Calculated properties

formula	system	method	remark	shortest Al-N bond distance [Å]	distance from Al to its farthest bonded N neighbor [Å]	Al(surface)-Cl(adsorbate) bond distance [Å]
bare AlN(10-10)	surface Al atom (bonded to 3 N, and to Cl of the adsorbate; 0.1 Å above the adsorbate-free surface's top heavy atom) beside reacted SiCl4 (split into Cl3Si (on Al and N) and Cl (on Al)), coverage 1.08 per nm²	r2SCAN+rVV10	other products may be lower	1.86	2.00	2.14